{"formula": "baddeleyite (zirconia)", "case": "Ga_Zr-V_O pair, charge -2, spin 1/2, on the O site with 3 Zr at a mean 2.09 Å, about C1 symmetry, nucleus: Zr with 7 O at 2.09 to 2.27 Å, 3.36 Å from the atom with the most spin", "xc": "PBEsol on HSE06 geometries", "remark": "not checked against measurements", "quadrupole coupling eQVzz/h of ⁹¹Zr [MHz]": -21.3}